Computed values

wurtzite GaN with Zn on 16.7% of the cation sites and Nb on 8.33% of the cation sites, stress-free, one quasi-random Ga36Zn8Nb4N48 cell, uniform polarization reversal through the layered hexagonal structure by HSE06 on r2SCAN+rVV10 geometries (remark: not checked against measurements) => switching barrier 371.0 meV per formula unit
polar orthorhombic HfO2 (space group Pca2₁), stress-free, uniform polarization reversal with the polar and spacer layers swapping roles by LDA (remark: not checked against measurements; another path to the same state is lower) => switching barrier 134.6 meV per formula unit
wurtzite AlN with 33.3% Yb on the cation sublattice, stress-free, one Al32Yb16N48 SQS, homogeneous ferroelectric reversal along the path through the layered-hexagonal nonpolar reference by r²SCAN (remark: not checked against measurements) => switching barrier 188.9 meV per formula unit, energy of the reversed state relative to the start, with the dopants left in place 1.9 meV per formula unit, spontaneous polarization (half the charge switched along c) 107.9 μC/cm²
polar orthorhombic Hf0.5Zr0.5O2 (space group Pca2₁), (111) thin film, -2% epitaxial strain, one Hf16Zr16O64 SQS supercell, lowest unconstrained path found for ferroelectric switching of 32 f.u. by HSE06 on r2SCAN+rVV10 geometries (remark: not checked against measurements) => switching barrier 29.2 meV per formula unit
Ta-substituted orthorhombic Pca2_1 HfO2 (Ta on 12.5% of cation sites) compensated by vacancies on 3.12% of cation sites, cell relaxed to zero stress, single Hf27Ta4O64 SQS, lowest-energy polarization inversion path found with no imposed uniformity, 32 f.u. by LDA (remark: not checked against measurements) => switching barrier 50.8 meV per formula unit
wurtzite ZnO, stress-free, uniform polarization reversal through the layered hexagonal structure by RPA@r2SCAN on r2SCAN+rVV10 geometries (remark: not checked against measurements) => switching barrier 106.7 meV per formula unit
Mo-substituted orthorhombic Pca2_1 Hf0.5Zr0.5O2 (Mo on 12.5% of cation sites) compensated by vacancies on 6.25% of cation sites, σ = 0, Zr14Hf12Mo4O64 SQS (one configuration), homogeneous P reversal through P4_2/nmc by LDA (remark: not checked against measurements; the tetragonal structure is distorted) => switching barrier 51.2 meV per formula unit, energy of the reversed state relative to the start, with the dopants left in place 16.5 meV per formula unit, spontaneous polarization (half the charge switched along c) 51.5 μC/cm²
Al/Nb co-substituted Pca2₁ HfO2 (Al on 6.25% of cation sites, Nb on 6.25% of cation sites), cell relaxed to zero stress, single Hf28Al2Nb2O64 SQS, lowest-energy polarization inversion path found with no imposed uniformity, 32 f.u. by HSE06 on r2SCAN+rVV10 geometries (remark: not checked against measurements) => switching barrier 28.2 meV per formula unit